Calculated properties

MoWO4Cl4 (Pm) by PBEsol (remark: doubtful: it includes the strain energy of another functional's geometry) -> energy of mixing from WO2Cl2 and MoO2Cl2 in the Pmc21 structure 2.493 meV/atom